Compound; Symmetry; Functional; Remark; Result
Mo2 Se1 Te3; #156; r2SCAN and r2SCAN+rVV10; signs depend on the cell's orientation; "r33 (ionic) 0.36 pm/V; r51 (ionic) 0.04 pm/V; r13 (ionic) 0.07 pm/V; r22 (ionic) 0.03 pm/V"
3R-MoS2; R3m; r2SCAN and r2SCAN+rVV10; signs depend on the cell's orientation; "r33 (ionic) 0.07 pm/V; r22 (ionic) 0.10 pm/V; r51 (ionic) 0.00 pm/V; r13 (ionic) 0.00 pm/V"
Ga1 Li1 O8 Rh4; #216; r2SCAN meta-GGA; signs depend on the cell's orientation; r41 (ionic) -0.31 pm/V
Ba1 Ge1 O6 Te1; #149; r2SCAN meta-GGA; signs depend on the cell's orientation; "r22 (ionic) 0.35 pm/V; r41 (ionic) 0.20 pm/V"